1. bare (110) face of GaAs with +3.0% strain parallel to the surface, neutral Si atom on Ga's site, 1.44 nm² surface cell: r²SCAN+rVV10 average bond length between Si in the outermost atomic layer and its host neighbors 2.40 Å, average bond length between Si in the second atomic layer and its host neighbors 2.42 Å, fourth-layer mean Si–host bond length 2.42 Å, mean Si-host bond distance (Si in the 6th atomic layer) 2.45 Å